At the Boltzmann transport with scattering in proportion to the density of states (r2SCAN's bands fitted to HSE06's, with spin-orbit coupling) level, rhombohedral GeSi2 in R-3 (temperature: 600, bands: hse06, doping: 21) shows a thermoelectric power for 10²¹ electrons/cm³ at 600 K assuming a relaxation time inversely proportional to the density of states of -57 μV/K and a Seebeck coefficient at 600 K and a hole concentration of 10²¹ cm⁻³ with a scattering rate proportional to the density of states of 16 μV/K.